Computed values

We ran r²SCAN on Ba2ZnH6 (#164) (-1.2% (0001) biaxial strain) and found that its min. optical phonon freq. at Γ (imag. as negative) is 97.89 cm^-1, its average high-frequency dielectric constant is 5.307, its long-wavelength refractive index n_∞ averaged over polarisation directions is 2.304 and its birefringence Δn (n_e − n_o) is -0.076.

We ran r²SCAN on MgZn3S3Se (#38) (-1% (001) biaxial strain) and found that its min. optical phonon freq. at Γ (imag. as negative) is 65.34 cm^-1, its average high-frequency dielectric constant is 5.201 and its long-wavelength refractive index n_∞ averaged over polarisation directions is 2.281.

When CaRuO4 (I41/a) (+0.5% biaxial strain in the (001) plane) is calculated with HSE, the min. optical phonon freq. at Γ (imag. as negative) is 93.53 cm^-1.

We ran HSE on Ni4Sn5Ge3 (P-43m) (+2.4% uniaxial strain along [001]) and found that its min. optical phonon freq. at Γ (imag. as negative) is 51.60 cm^-1.

We ran HSE06+D3 on In2SeS (#156) and found that its min. optical phonon freq. at Γ (imag. as negative) is 13.22 cm^-1.

We ran GGA-PBEsol on In3Al3PSb5 (P3m1) and found that its min. optical phonon freq. at Γ (imag. as negative) is 25.43 cm^-1.

When Rb4Ta3NbO12 (#229) is calculated with r²SCAN, the min. optical phonon freq. at Γ (imag. as negative) is -181.8 cm^-1, the average high-frequency dielectric constant is 5.366, the long-wavelength refractive index n_∞ averaged over polarisation directions is 2.316 and the birefringence Δn (n_e − n_o) is 0.000.

We ran PET-OMat-S (machine-learned potential) on Ti4MoWAl6 (#12) (-0.8% axial strain in the [010] direction) and found that its min. optical phonon freq. at Γ (imag. as negative) is 115.3 cm^-1.